monoclinic ordered Ge<sub>0.5</sub>Si<sub>3</sub>Sn<sub>0.5</sub>C<sub>3</sub> in No. 8, neutral silicon-site vacancy (site 3 of 6), simulation box of 42 atoms by r2SCAN meta-GGA → density of states within about 0.4 eV of the Fermi level 0.168 states/eV per atom
hexagonal ordered W<sub>0.5</sub>Mo<sub>0.5</sub>N in No. 194, neutral molybdenum-site vacancy, simulation box of 32 atoms by DFT (PBEsol) (remark: doubtful: the average over energy may be far from the value at the Fermi level itself, and can even change the other way) → density of states within about 0.4 eV of the Fermi level 0.364 states/eV per atom
tetragonal Ge2 Pd2 Sr1 in No. 139 by DFT (PBEsol) → density of states within about 0.4 eV of the Fermi level 0.532 states/eV per atom
trigonal Al2 C4 Ti3 W3 in No. 164, substitutional hafnium on the tungsten site (3-fold site), Hf doping level: 11.1% by r2SCAN meta-GGA → density of states within about 0.4 eV of the Fermi level 0.362 states/eV per atom
orthorhombic ordered Hf<sub>0.5</sub>Zr<sub>0.5</sub>NbW in No. 51 by DFT (PBE) (remark: doubtful) → density of states within about 0.4 eV of the Fermi level 0.863 states/eV per atom
cubic Al3 Cu1 in No. 221 by DFT (PBE) → density of states within about 0.4 eV of the Fermi level 0.359 states/eV per atom, Drude plasma energy (mean over directions) 10.51 eV, resistivity times mean free path, ρλ (mean over directions) 6.151 10⁻¹⁶ Ω m²
monoclinic Co1 Ni1 Si8 V2 in No. 12 by MS2 → density of states within about 0.4 eV of the Fermi level 0.437 states/eV per atom
trigonal Co1 Ni2 Si6 in No. 164, neutral nickel-site vacancy, simulation box of 36 atoms by DFT (PBE) → density of states within about 0.4 eV of the Fermi level 0.254 states/eV per atom
IrRu3Rh6Ni2Al12 in Fmm2 by optB86b-vdW → density of states within about 0.4 eV of the Fermi level 0.297 states/eV per atom
tetragonal C2 N3 Ti5 in No. 139 by DFT (PBEsol) → density of states within about 0.4 eV of the Fermi level 0.331 states/eV per atom
rhombohedral ordered GaAs<sub>0.5</sub>Sb<sub>0.5</sub> in No. 160, substitutional silicon on the gallium site (next to 3 As and 1 Sb), Si doping level: 6.25% by DFT (PBE) → density of states within about 0.4 eV of the Fermi level 0.097 states/eV per atom
trigonal Al1 Ga2 P1 Sb2 in No. 156 by DFT (PBEsol) → density of states within about 0.4 eV of the Fermi level 0.060 states/eV per atom
CaCu5-type LaCu<sub>5</sub>, substitutional gold on the copper site (8-fold site), Au doping level: 6.67% by DFT (PBE) → density of states within about 0.4 eV of the Fermi level 0.594 states/eV per atom
Pd2SiGe in Pmc21, C substituting for Si, 1 in 8 by DFT (PBE) → density of states within about 0.4 eV of the Fermi level 0.287 states/eV per atom
AlGa3As4 in Pm-3m by DFT (PBEsol) (remark: doubtful) → density of states within about 0.4 eV of the Fermi level 0.469 states/eV per atom
hexagonal Mo1 Nb1 S8 W2 in No. 187 by DFT-LDA (remark: doubtful) → density of states within about 0.4 eV of the Fermi level 0.189 states/eV per atom